DFT results

Calculations on the decomposition of surface-bound HCN to surface-bound CH and N on Ru(0001) already carrying 5.9 N adatoms per nm² (1.02 nm² cell) with RPBE//rev-vdW-DF2 (remark: not checked against measurements) yield a reaction energy (each species adsorbed separately) of -0.34 eV.
With r2SCAN+rVV10//rev-vdW-DF2, we obtain for the surface reaction C5H4(C2H5)* + O* → cyclo[C(CHCH3)CHCHCHCH]* + OH* on the (110) facet of Mo (remark: not checked against measurements) a reaction energy (each species adsorbed separately) of 0.39 eV.